At the BLYP level, B4N3As [P3m1, no. 156] (+1.2% biaxial strain in the (0001) plane) shows a density of states within about 0.2 eV of the Fermi level of 0.098 states/eV per atom and a mean in-plane stress, positive in tension of 5.837 GPa.

According to PBEsol, MgAg2Sn [P4/mmm, no. 123] has a bulk modulus of 80 GPa.

At the MS2 level, Zr2VAl3 [R-3m, no. 166] (+2.4% uniaxial strain along [0001]) shows a density of states within about 0.2 eV of the Fermi level of 0.708 states/eV per atom, a spin polarisation near the Fermi level of 0.43 % and a largest spin moment on one atom of 1.304 μB.

At the SCAN level, CsGeP [P3m1, no. 156] shows a volume of 29.0 Å³ per atom.